| Formula | Symmetry | System | Method | Result |
|---|---|---|---|---|
| Sc2NbNi9 | P4/mmm | (112) surface | DFT-r2SCAN | work function φ 4.23 eV |
| Ga2Ta3 | P4/mbm | (111) slab | DFT-r2SCAN | γ_surf 2.57 J m-2 |